{"formula": "amorphous InGaZnO4 (cooled at 3 K/ps)", "case": "Zn atom (bonded to 4 O and 1 H; to 4 O without the defect; 1.94 Å from the defect) at interstitial H (charge -1; as H on metal; nearest metals In at 1.8 Å, Zn at 1.9 Å, Zn at 2.1 Å, Zn at 2.3 Å and In at 3.2 Å)", "xc": "DFT (r2SCAN)", "remark": "not checked against measurements; a learned potential made the glass; usually not the lowest form at this charge; includes a lasting rearrangement of the glass; without the cell's charged background, about 0.2 eV higher per unit of positive charge; with the core hole its sign may differ", "initial-state Zn 1s core-level binding energy shift relative to the Zn average in the defect-free film [eV]": 0.36, "change in the atom's initial-state Zn 1s binding energy on introducing the defect [eV]": 0.39}
{"formula": "hydroxyl-terminated α-Al2O3(0001) at a bridging OH coverage of 15.3 nm⁻²", "case": "C atom (in C10H14IrO4; bonded to H and 2 C; C-C 1.39 to 1.42 Å) of the adsorbed product of the step O-H* + Ir(acac)3 → O-Ir(acac)2* + Hacac, θ = 0.73 nm⁻²", "xc": "PBEsol ΔSCF on r2SCAN+rVV10 geometries", "remark": "its lab check passed, but had no case like this; the product may have lower forms", "C 1s core-level binding energy (CLBE, from the surface's pre-adsorption vacuum level, aligned to one measured peak) [eV]": 288.03}
{"formula": "gas-phase ion-pair formation e⁻ + Zr(NMe2)2(OH) → Zr(NMe2)2⁺ + OH⁻ + e⁻", "xc": "r2SCAN-D4//ωB97X-D3(BJ)", "remark": "not checked against measurements", "0 K thermochemical threshold energy [eV]": 9.32}
{"formula": "rock salt GaN with compensating vacancies on 4.17% of the cation sites and compensating vacancies on 4.17% of the N sites", "case": "Ga46N46 periodic cell, no epitaxial constraint, relaxed lattice", "xc": "HSE06 on r2SCAN+rVV10 geometries", "remark": "the same calculation in r2SCAN+rVV10 missed its lab check", "energy referenced to the wurtzite polymorph [meV per formula unit]": 766.0}
{"formula": "Si(100)-(2×1) with Cl-saturated dimers (1 Cl on each dimer Si)", "case": "one impact of a neutral 50 eV Ar atom, incident along the normal, on a line that passes 0.51 Å from Cl 1.9 Å above the top and 0.27 Å from Si at the top, slab at 0 K", "xc": "r2SCAN molecular dynamics", "remark": "one trajectory, not a mean", "total kinetic energy of the atoms remaining at the end of the 406 fs trajectory [eV]": 12.95, "potential energy change at the end of the simulation (406 fs) [eV]": 19.24, "time-integrated power lost through damping to the surrounding solid at the end of the 406 fs trajectory [eV]": 15.61}
{"formula": "wet-etch step in which H2F3⁻(aq) cleaves the Si-Si bond of SiH3-SiH3 (cluster model of Si)", "case": "3 additional explicit H₂O, etchant at 1 mol L⁻¹, associative reaction path", "xc": "DLPNO-CCSD(T)/CBS//B3LYP-D4 plus ωB97M-V/SMD solvation", "remark": "this method missed its lab check", "effective activation Gibbs energy at 25 °C (maximum rise above the lowest preceding minimum, reactants included) [kJ mol⁻¹]": 103.6, "log10 of the Eyring rate constant per bond (s⁻¹) at 25 °C and 1 M etchant": -5.4}
{"formula": "Ge(111) with one H on every top Ge atom after H→I exchange of 2.4 per nm²", "case": "surface unit cell of 1.25 nm²", "xc": "r2SCAN+rVV10", "remark": "this method missed its lab check on level shifts", "vacuum-level shift ΔE_vac from the unmodified surface, with the slab-interior potential as reference [eV]": 0.63}
{"formula": "a-Si3N4 with 4.3 NH2/nm² and 4.3 NH/nm²", "case": "thiophene adsorbed, in-plane cell area 1.16 nm², pressure of the gas 10 Pa", "xc": "transition-state theory on rev-vdW-DF2//r2SCAN+rVV10", "remark": "not checked against measurements; one patch of a glass that a learned potential made; the slab has a lower form", "log10 θ_eq of the intact molecule at 250 °C, neglecting reactions": -7.6}
{"formula": "α-cristobalite SiO2(101) with 4.9 single silanols per nm²", "case": "reaction O-InMe2* + H2O → O-InMe(OH)* + CH4 (co-reactant's ligand exchange; following O-H* + InMe3 → O-InMe2* + CH4; the grafted In is bonded to one O and one OH of the surface), 1.63 nm² cell", "xc": "r2SCAN+rVV10", "remark": "not checked against measurements", "binding energy before reaction (negative if bound) [eV]": -0.81, "overall reaction energy, from separated reactants to separated products [eV]": -0.97, "product-complex energy relative to the separated reactants (products adsorbed, not yet desorbed) [eV]": -1.16, "E_des of the gaseous product [eV]": 0.19}
{"formula": "Li3Tl", "sg": "Fm-3m", "case": "r2SCAN structure", "xc": "DFT (r2SCAN)", "ρ₀λ figure of merit in the constant-mean-free-path approximation [×10⁻¹⁶ Ω m²]": 10.3}
{"formula": "trigonal Te", "sg": "P3121", "case": "S on Te's site, with the pure elements as reservoirs", "xc": "hybrid DFT (HSE06)", "remark": "an unsure finite-size correction; not checked against measurements", "defect formation energy with E_F halfway between the VBM and CBM [eV]": 0.29, "lowest-formation-energy charge state at midgap [e]": 0.00, "formation energy E_f of the defect with charge 0 for a Fermi level at the top of the valence band [eV]": 0.29}
{"formula": "gas-phase reaction Hf(CH3)2Cp2 + Si(O)(OSiH3)2 → Hf(OSi(OSiH3)2(cyclo[CHCHCHCHCH]))(CH3)2Cp", "case": "second reactant: a molecular model of a silanone, which is an Si=O; surface modeled: silica", "xc": "PW6B95-D3(BJ)//ωB97X-D3(BJ)", "remark": "not checked against measurements", "enthalpy change of the reaction at 298 K [kJ mol⁻¹]": -226.0}
{"formula": "hydroxylated monoclinic ZrO2(-111) facet bearing 4.5 bridging OH groups per square nanometer", "case": "reaction O-H* + Ru(EtCp)2 → O-Ru(EtCp)* + EtCpH (Ru(EtCp)2 = bis(ethylcyclopentadienyl)ruthenium) at a full inhibitor layer of butanethiol (bound by BuSH + OH* → C4H9S* + H2O; 3.0 per nm²), less one molecule per cell,, 1.33 nm² surface unit cell", "xc": "HSE06-D3(BJ)//r2SCAN+rVV10", "remark": "not checked against measurements; other bonds change too", "ΔE_r for forming the adsorbed products from the non-interacting reactants [eV]": 1.33, "energy of the separated products relative to the separated reactants [eV]": 1.16}
{"formula": "F-doped amorphous Ga-Zn-O (one F_O, Ga:Zn = 1:5)", "case": "at an O site with original bond lengths of 1.82 and 1.84 Å (Ga–O) and 1.98 Å (Zn–O), E_F at the CBM, relative to ½F2 and ½O2", "xc": "hybrid DFT (HSE06)", "remark": "a learned potential made the glass; not checked against measurements; one site in one model; the ion has left its site, so it's more like an interstitial near a neutral vacancy", "E_f (q = -1) [eV]": 0.09}
{"formula": "sellaite (magnesium fluoride)", "case": "tin atom occupying a magnesium lattice site (Sn_{Mg})", "xc": "hybrid DFT (HSE06)", "shortest Sn–F separation, defect charge +2 [Å]": 1.96, "off-center distance of the Sn dopant, charge state +2 [Å]": 0.01, "shortest Sn–F separation, defect charge +1 [Å]": 2.09, "off-center distance of the Sn dopant, charge state +1 [Å]": 0.00, "shortest Sn–F separation, defect charge 0 [Å]": 2.24, "off-center distance of the Sn dopant, charge state 0 [Å]": 0.19}
{"formula": "CH3CHOH* dissociation to CH3CHO* + H* at the (111) surface of copper", "xc": "optB88-vdW//rev-vdW-DF2", "remark": "the same calculation in rev-vdW-DF2 missed its lab check", "E_a from the adsorbed reactant [eV]": 0.69}
{"formula": "the gas-phase ion-pair formation e⁻ + ZnEt(NEtMe) → ZnEt⁻ + NEtMe⁺ (rearranged) + e⁻", "xc": "B2GP-PLYP-D3(BJ)//ωB97X-D3(BJ)", "remark": "not checked against measurements", "0 K thermochemical threshold energy [eV]": 7.42}
{"formula": "bare Co(0001)", "case": "ordered monolayer of the thiol C2H6S (R-SH → RS* + ½ H2, R = ethyl), 5.44 molecules per nm², 2 per cell", "xc": "optB88-vdW on rev-vdW-DF2 geometries", "remark": "this kind of calculation missed its lab check; such changes were mostly too negative; noisy by about 0.05 eV", "work-function modification Δϕ due to the coating [eV]": -1.72}
{"formula": "gas-phase reaction Mg(vinyl)2 → MgH(vinyl) + C2H2", "xc": "r2SCAN-D4//PBE0-D3(BJ)", "remark": "not checked against measurements", "enthalpy of activation at 298 K (one step) [kJ mol⁻¹]": 174.4}
{"formula": "amorphous In-Ga-Zn oxide (In:Ga:Zn = 2:1:2)", "case": "In atom (neighbours O at 2.11, 2.19, 2.20, 2.20, 2.21 and 2.62 Å; nearest metal Zn at 3.09 Å; 4.89 Å from the defect) at an O vacancy (charge +1; the missing O was bonded to 2 In and 2 Zn; nearest metals In at 2.3 Å, In at 2.3 Å, Zn at 2.7 Å, Zn at 3.1 Å and In at 3.7 Å)", "xc": "LAK on r2SCAN geometries", "remark": "not checked against measurements; a learned potential made the glass; it may ionize in a larger cell; the isotropic part lacks core polarization; this form is never the stable one in HSE06", "¹¹⁵In isotropic hyperfine coupling constant [MHz]": 236, "A_min(¹¹⁵In) (hyperfine principal value of smallest magnitude) [MHz]": 233, "principal ¹¹⁵In hyperfine coupling constant of intermediate magnitude [MHz]": 234, "largest-magnitude principal value of the ¹¹⁵In hyperfine tensor [MHz]": 242}
{"formula": "an O vacancy near the interface of amorphous Al2O3 on amorphous In3GaZn2O8", "case": "1.4 Å into the amorphous Al2O3 from interface 2, total charge 0, reaction: the O vacancy + H2 → 2 H on its cations", "xc": "RPBE", "remark": "one path at one site in one model; the reactants have a lower arrangement; not checked against measurements", "barrier for the forward reaction [eV]": 0.76, "total-energy change from initial to final state [eV]": -1.28}
{"formula": "the reaction Hf(NH2)I4* → Hf(HI)(NH)I3* on Hf/N-terminated HfN(100)", "xc": "harmonic transition-state theory on rev-vdW-DF2", "remark": "this method missed its lab check on barriers; the program warned about an electronic state", "decadic logarithm of the forward rate coefficient in s⁻¹ at 200 °C": -1.1, "decadic logarithm of the forward rate coefficient in s⁻¹ at 300 °C": 1.6, "decadic logarithm of the forward rate coefficient in s⁻¹ at 400 °C": 3.5, "log10 k_r (s⁻¹) for the reverse reaction at 300 °C": 11.7}
{"formula": "the reaction Mo(CO)2(NO)* → Mo(CO)2* + NO* on Mo(111)", "xc": "rev-vdW-DF2", "remark": "this method puts whole depositions too far uphill", "ΔE_r (each adsorbed species calculated separately) [eV]": -0.02}
{"formula": "gas-phase reaction NbCl5(OH2) → NbCl5 + H2O", "xc": "CCSD(T)//PBE0-D3(BJ)", "remark": "not checked against measurements", "DH_298 (bond dissociation enthalpy) [kJ mol⁻¹]": 62.4}
{"formula": "bixbyite indium oxide", "sg": "Ia-3, No. 206", "case": "oxygen vacancy (V_{O}), charge +1, spin 1/2, about C1 symmetry, nucleus: In with 5 O at 2.07 to 2.20 Å, 3.56 Å from the atom with the most spin", "xc": "r2SCAN on HSE06 geometries", "remark": "probably depends on the cell's size; the isotropic part lacks core polarization", "indium-115 isotropic HFC constant [MHz]": 458, "b(¹¹⁵In) (A∥ = a + 2b) [MHz]": 5.49}
{"formula": "clean IrO2(110) surface", "case": "surface O atom (bonded to 3 Ir; 3.2 Å below the surface's top heavy atom; one of 6 alike)", "xc": "r2SCAN ΔSCF on r2SCAN+rVV10 geometries", "remark": "its lab check passed, but had no case like this; the thin slab distorts", "O 1s core-level binding energy relative to E_F (calibrated against one experimental peak) [eV]": 530.64, "oxygen 1s core-electron binding energy shift (ΔCEBE) from the same level in the substrate [eV]": 0.55, "O 1s initial-state shift vs. the substrate line [eV]": 0.47, "ΔBE_final(O 1s) vs. substrate peak [eV]": 0.08}
{"formula": "W(110) with 0.9×10¹⁴ cm⁻² Br adsorbed on the terrace", "case": "etch step *WBr + *Br → WBr2(g) (the W is an adatom, and takes Br from the terrace), surface unit cell of 1.13 nm²", "xc": "rev-vdW-DF2//r2SCAN+rVV10", "remark": "not checked against measurements; the open-shell product is less sure", "desorption energy (E_des) of the gas-phase product [eV]": 7.19}
{"formula": "bare MgO(100)", "case": "Cl atom (bonded to Ti, and to Mg of the surface; one of 4 alike) of intact adsorbed TiCl4, coverage 0.71 per nm²", "xc": "PBEsol ΔSCF on r2SCAN+rVV10 geometries", "remark": "not checked against measurements; a bond of the surface opens", "Cl 2p3/2 BE shift (reference: Cl attached to Ti in TiCl4 vapor) [eV]": -2.70}
{"formula": "gas-phase reaction SeH(OtBu) → Se + tBuOH", "xc": "CCSD(T)//PBE0-D3(BJ)", "remark": "not checked against measurements", "reaction enthalpy ΔH_r at T = 298 K [kJ mol⁻¹]": 87.3}
{"formula": "tantalum atom replacing tungsten in a free-standing 2H-WSe2 monolayer", "xc": "hybrid DFT (HSE06)", "remark": "such sites, shapes and spins missed their lab check", "net spin magnetic moment (q = +1) [Bohr magnetons]": 0.0, "distance from Ta to the nearest Se atom, charge state q = +1 [Å]": 2.54, "Bader charge of Ta for the defect in charge state +1 [e]": 1.66, "net spin magnetic moment (q = 0) [Bohr magnetons]": 1, "distance from Ta to the nearest Se atom, charge state q = 0 [Å]": 2.54, "Bader charge of Ta for the defect in charge state 0 [e]": 1.66}
{"formula": "ZnO (zinc oxide)", "sg": "P6_3mc, No. 186", "case": "wurtzite-type, stretched along [2-1-10] with transverse and shear stresses relaxed to zero", "xc": "DFT (r2SCAN)", "strain energy at 1% tensile strain [meV atom⁻¹]": 0.5, "strain energy at 2.5% tensile strain [meV atom⁻¹]": 2.8, "strain energy at 5% tensile strain [meV atom⁻¹]": 10.6, "strain energy at 7.5% tensile strain [meV atom⁻¹]": 23.1, "strain energy at 10% tensile strain [meV atom⁻¹]": 39.8, "strain energy at 12.5% tensile strain [meV atom⁻¹]": 60.1}
{"formula": "hcp Ru (10-12)[1-210] symmetric tilt grain boundary containing F", "case": "lowest-energy site, one solute atom per 0.69 nm²", "xc": "DFT (r2SCAN)", "nearest Ru neighbour distance from the F solute [Å]": 2.14, "Bader charge on the F solute atom [e]": -0.70, "atomic volume of the F solute (Voronoi) [Å^3]": 12.9}